Task: estimate the r2SCAN+rVV10 result for monoclinic Cu2CdSnTeSe3 (Cm, No. 8).
Answer: volume 26 Å³/atom